Computed values

Al$_2$MgO$_4$ glass, zirconium incorporated on the aluminum site, avg. over sites by HSE06 (remark: this method missed its lab check; a learned potential made the glass; only 3 of 6 sites gave a value) → vertical trap level above the valence band edge for q = -1 → 0 2.44 eV, unrelaxed charge transition level, energy below E$_{CBM}$, -1 → 0 in the -1 geometry 2.77 eV
GeSbSe glass (atomic ratio Ge:Sb:Se = 13:46:41) by r²SCAN+rVV10 (remark: a learned potential made the glass; this method failed its lab check; its conductivities tend to be low) → AF thermal conductivity at 300 K 0.152 W m-1 K-1, heat diffusivity at 300 K 0.115 mm²/s